DFT results

formula & symmetry & case & method & remark & result \\
\hline
gold (100) surface, bare before adsorption, with 17.8 × 10¹⁴ Cl atoms/cm² adsorbed & - & 1.34 nm² slab cell & r²SCAN+rVV10 & a lower structure may exist; a rebuilt layer, which a real surface needn't reach; from a provisional projection & average ICOHP of the intact Au–Au back bonds before surface modification, for a lifted surface Au that binds 4 added Cl -0.83 eV; ICOHP averaged over the remaining back bonds to Au after the modification step, for a lifted surface Au bonded to 4 of the added Cl atoms -0.14 eV \\
β-trisilicon tetranitride & No. 176 & phosphorus–phosphorus complex (P$_\text{Si}$–P$_\text{Si}$), net spin moment: 1 μB for charge +1, 0 μB for charge 0, metastable defect configuration for charge +1 & HISS & it has rearranged away from the named sites; one charge is never the lowest (negative U); such values missed their lab check & energy released on relaxing charge state +1 from the equilibrium geometry of charge state 0 to its own 1.38 eV; Huang-Rhys parameter for charge state +1, from the relaxed geometry of charge state 0 28; accepting-mode phonon energy ħΩ for charge state +1, along the +1/0 configuration coordinate 44 meV; energy released on relaxing charge state 0 from the equilibrium geometry of charge state +1 to its own 1.65 eV; Huang-Rhys parameter for charge state 0, from the relaxed geometry of charge state +1 30; accepting-mode phonon energy ħΩ for charge state 0, along the +1/0 configuration coordinate 52 meV \\